According to r²SCAN+rVV10, initially bare GaN(10-10) after substitution of 4.1 N per nm², each by 3 Br (in-plane supercell area: 0.99 nm2) (remark: a rebuilt layer, which a real surface needn't reach; from a provisional projection) has a mean Br-Ga ICOHP (added Br bonded to 1 Ga) of -6.50 eV and a mean Br-Ga bond order ICOBI (added Br bonded to 1 Ga) of 0.95.